## isolated neutral V–Sr atom pair, head-on approach along the lowest potential curve found, at the stated c.m. energy
scalar-relativistic MP2 results
remark: not checked against measurements; less sure, as one determinant describes the pair poorly
distance of closest approach (at 3 eV): 1.897 Å
distance of closest approach (at 30 eV): 1.326 Å

## isolated neutral As–W atom pair, head-on approach along the lowest potential curve found, at the stated c.m. energy
scalar-relativistic PBE0 results
remark: not checked against measurements; lacks spin-orbit coupling, which matters here
distance of closest approach (at 1 eV): 1.799 Å
distance of closest approach (at 3 eV): 1.734 Å
distance of closest approach (at 10 eV): 1.598 Å
distance of closest approach (at 30 eV): 1.404 Å
distance of closest approach (at 100 eV): 1.138 Å

## an isolated pair of neutral Cu and Tc atoms, lowest electronic state found, head-on collision, by centre-of-mass energy
scalar-relativistic PBE0 results
remark: not checked against measurements
distance of closest approach (at 1000 eV): 0.606 Å
distance of closest approach (at 3000 eV): 0.4308 Å

## isolated neutral Y–Tc atom pair, head-on approach along the lowest potential curve found, at the stated c.m. energy
scalar-relativistic PBE0 results
remark: not checked against measurements
distance of closest approach (at 1000 eV): 0.660 Å
distance of closest approach (at 3000 eV): 0.470 Å

## an isolated pair of neutral Mg and Bi atoms, lowest electronic state found, head-on collision, by centre-of-mass energy
scalar-relativistic MP2 results
remark: not checked against measurements
distance of closest approach (at 300 eV): 0.818 Å
distance of closest approach (at 1000 eV): 0.571 Å
distance of closest approach (at 3000 eV): 0.3941 Å

## isolated neutral Cl–Rh atom pair, head-on approach along the lowest potential curve found, at the stated c.m. energy
scalar-relativistic Hartree-Fock results
remark: not checked against measurements
distance of closest approach (at 1000 eV): 0.558 Å
distance of closest approach (at 3000 eV): 0.3816 Å

## isolated neutral Mo–Bi atom pair, head-on approach along the lowest potential curve found, at the stated c.m. energy
scalar-relativistic r²SCAN results
remark: not checked against measurements; lacks spin-orbit coupling, which matters here
distance of closest approach (at 1 eV): 2.113 Å
distance of closest approach (at 3 eV): 2.012 Å
distance of closest approach (at 10 eV): 1.822 Å
distance of closest approach (at 30 eV): 1.585 Å
distance of closest approach (at 100 eV): 1.276 Å

## an isolated pair of neutral Cl and Sn atoms, lowest electronic state found, head-on collision, by centre-of-mass energy
scalar-relativistic LDA results
remark: not checked against measurements
distance of closest approach (at 1 eV): 1.754 Å
distance of closest approach (at 3 eV): 1.694 Å
distance of closest approach (at 10 eV): 1.557 Å
distance of closest approach (at 30 eV): 1.354 Å
distance of closest approach (at 100 eV): 1.069 Å
distance of closest approach (at 300 eV): 0.816 Å

## isolated neutral Cs–Tl atom pair, head-on approach along the lowest potential curve found, at the stated c.m. energy
scalar-relativistic r²SCAN results
remark: not checked against measurements
distance of closest approach (at 300 eV): 1.055 Å
distance of closest approach (at 1000 eV): 0.790 Å
distance of closest approach (at 3000 eV): 0.579 Å

## isolated neutral Si–Cu atom pair, head-on approach along the lowest potential curve found, at the stated c.m. energy
scalar-relativistic ωB97M-V results
remark: not checked against measurements
distance of closest approach (at 1 eV): 1.634 Å
distance of closest approach (at 3 eV): 1.540 Å
distance of closest approach (at 10 eV): 1.354 Å
distance of closest approach (at 30 eV): 1.125 Å
distance of closest approach (at 100 eV): 0.880 Å
distance of closest approach (at 300 eV): 0.680 Å

## an isolated pair of neutral Cl and Ca atoms, lowest electronic state found, head-on collision, by centre-of-mass energy
scalar-relativistic r²SCAN results
remark: not checked against measurements
distance of closest approach (at 1000 eV): 0.4581 Å
distance of closest approach (at 3000 eV): 0.2972 Å

## an isolated pair of neutral Si and Ag atoms, lowest electronic state found, head-on collision, by centre-of-mass energy
scalar-relativistic r²SCAN results
remark: not checked against measurements
distance of closest approach (at 1000 eV): 0.535 Å
distance of closest approach (at 3000 eV): 0.3639 Å

## isolated neutral C–V atom pair, head-on approach along the lowest potential curve found, at the stated c.m. energy
scalar-relativistic LDA results
remark: not checked against measurements
distance of closest approach (at 1 eV): 1.159 Å
distance of closest approach (at 3 eV): 1.120 Å
distance of closest approach (at 10 eV): 1.025 Å
distance of closest approach (at 30 eV): 0.887 Å
distance of closest approach (at 100 eV): 0.699 Å
distance of closest approach (at 300 eV): 0.520 Å

## isolated neutral Zr–Rh atom pair, head-on approach along the lowest potential curve found, at the stated c.m. energy
scalar-relativistic MP2 results
remark: not checked against measurements
distance of closest approach (at 100 eV): 1.111 Å
distance of closest approach (at 300 eV): 0.904 Å
distance of closest approach (at 1000 eV): 0.675 Å
distance of closest approach (at 3000 eV): 0.478 Å

## an isolated pair of neutral Fe and Au atoms, lowest electronic state found, head-on collision, by centre-of-mass energy
scalar-relativistic LDA results
remark: not checked against measurements
distance of closest approach (at 1000 eV): 0.650 Å
distance of closest approach (at 3000 eV): 0.4735 Å

## isolated neutral Zn–La atom pair, head-on approach along the lowest potential curve found, at the stated c.m. energy
scalar-relativistic Hartree-Fock results
remark: not checked against measurements
distance of closest approach (at 1 eV): 2.501 Å
distance of closest approach (at 3 eV): 2.189 Å
distance of closest approach (at 10 eV): 1.805 Å
distance of closest approach (at 30 eV): 1.463 Å
distance of closest approach (at 100 eV): 1.135 Å
distance of closest approach (at 300 eV): 0.887 Å